Simulation summary

optB88-vdW//rev-vdW-DF2 gives the reaction Mo((CH3)3CNH2)((CH3)3CN)(NH)* → Mo((CH3)3CN)(NH)* + (CH3)3CNH2* on Mo/N-terminated β-Mo2N(001) (remark: the same calculation in rev-vdW-DF2 missed its lab check) an activation energy (Ea) relative to the adsorbed reactant state of 0.50 eV.
HSE06-D3(BJ)//r2SCAN+rVV10 gives the ligand transfer F* + GaCl3 → Cl* + GaFCl2, which hands Cl to a top Hf atom (originally bonded to 5 F and 1 O) on amorphous HfO2 with 6.7 F/nm² (surface unit cell of 1.19 nm²) (remark: r2SCAN+rVV10 missed its lab check on barriers; a higher saddle may lie on the way; a lower path may exist; a more strongly bound state lies off this path; one patch of a glass that a learned potential made; the barrier may be largely the molecule's release from another site; the surface is metastable, as it has a lower form) an overall activation barrier including product desorption (maximum energy increase from any state to a subsequent one) of 2.27 eV.
r2SCAN on HSE06 geometries gives a defect pair of a substitutional Zn impurity at the Al site and a substitutional Hf impurity at the Al site in sapphire (Al2O3) (charge +1, spin 1/2, about C1 symmetry, nucleus: Hf with 6 O at 1.99 to 2.09 Å, part of the defect, 3.98 Å from the atom with the most spin) (remark: HSE06, which gave the structure, may spread the hole too far) a spin density integrated over the atom's Voronoi cell of -0.002 electrons.
r²SCAN gives a substitutional Ir impurity at the Ga site in beta-Ga2O3 (most stable geometry for each charge state) (remark: not checked against measurements) a relaxation volume in charge state +1 with the Fermi level at the valence band maximum of 2.9 Å^3 and a relaxation volume ΔV_rel of the +1 charge state, Fermi energy at the conduction band edge of 10.1 Å^3.
rev-vdW-DF2 predicts that the reaction 3/2 Mo2N(s) + MoOCl4(g) → 2 MoCl2(s) + 1/2 MoO2(s) + 3/2 MoN(s) (remark: this method missed its lab check, putting depositions too far uphill) has a reaction energy without zero-point or thermal corrections of -2.95 eV, a Gibbs free energy of reaction at 200 °C and 1 bar partial pressure of each gas of -1.67 eV, a Gibbs free energy of reaction at 300 °C and 1 bar partial pressure of each gas of -1.42 eV and a Gibbs free energy of reaction at 400 °C and 1 bar partial pressure of each gas of -1.17 eV.
r²SCAN gives a Ga atom (bonded to 4 O; 3.30 Å from the defect) at interstitial H (charge -1; as a hydroxyl; nearest metals Zn at 2.3 Å, Ga at 2.3 Å, Ga at 2.4 Å, Ga at 2.7 Å and Ga at 3.0 Å) in amorphous Ga-Zn oxide (Ga:Zn = 5:1) (remark: not checked against measurements; a learned potential made the glass; metals trap two of the electrons; includes a lasting rearrangement of the glass; without the cell's charged background, about 0.2 eV higher per unit of positive charge; with the core hole its sign may differ) an initial-state ΔBE(Ga 1s) vs. the Ga mean in the defect-free film of 0.14 eV and a ΔEB(Ga 1s, initial state) with respect to the same site in the defect-free cell of 0.06 eV.
transition-state theory on RPBE//r2SCAN+rVV10 predicts that the reaction O-H* + O-SnI3* → (O)2SnI2* + HI (later ligand exchange; following O-H* + SnI4 → O-SnI3* + HI; the grafted Sn is bonded to one O of the surface) on amorphous SiO2 with a surface OH density of 4.1 nm⁻² (1.45 nm² surface cell) (remark: r2SCAN+rVV10 missed its lab check on barriers; one patch of a glass that a learned potential made) has a log₁₀[k(100 °C)/s⁻¹] for the barrier-crossing step of -6.3, a log₁₀[k(200 °C)/s⁻¹] for the barrier-crossing step of -2.3, a log₁₀[k(300 °C)/s⁻¹] for the barrier-crossing step of 0.3 and a log₁₀[k(400 °C)/s⁻¹] for the barrier-crossing step of 2.1.
r2SCAN on HSE06 geometries gives a defect pair of a substitutional Si impurity at the As site and a substitutional Si impurity at the As site in GaAs (charge -1, spin 1/2, about C2v symmetry, nucleus: Ga with 2 Si at 2.43 to 2.44 Å and 2 As at 2.46 Å, 2.43 Å from the atom with the most spin) (remark: probably depends on the cell's size; the isotropic part lacks core polarization; in a test radical the isotropic part was over 25% off the all-electron value) an isotropic hf interaction constant a of ⁶⁹Ga of -80.0 MHz and a b(⁶⁹Ga) (axial hf term, A∥ = a + 2b) of 29.9 MHz.